Simulation summary

- Rb2LuScS4 [P2/m]: r²SCAN+D3(BJ)-ATM enthalpy of formation -2.14 eV per atom